First-principles data

Within PBEsol ΔSCF on r2SCAN geometries, a missing oxygen atom (VO) in ZnGaInO₄ (P2/m, no. 10) (Ga and Zn ordered in rows, charge 0, on the O site with 2 Ga at 1.88 to 2.15 Å and 2 Zn at 1.97 Å, atom: O with 2 Ga at 1.86 to 1.92 Å and 2 Zn at 2.01 to 2.28 Å, 2.6 Å from the defect) (remark: such values missed their lab check) is found to have an O 1s BE shift referenced to the same crystallographic site in the pristine host of 0.26 eV and an O 1s binding energy minus its site-averaged value in the defect-free lattice of 0.52 eV.

Hafnium incorporated on the silicon sublattice (HfSi) in α-quartz SiO₂ (P3₂21, no. 154) (charge 0, atom: O with 1 Si at 1.61 Å and 1 Hf at 1.92 Å, 1.9 Å from the defect) was studied in PBEsol ΔSCF on r2SCAN geometries (remark: such values missed their lab check; r2SCAN's shift here is over 25% off that measured for like bonds), where its ΔE_B(O 1s) relative to the perfect crystal equals -0.91 eV.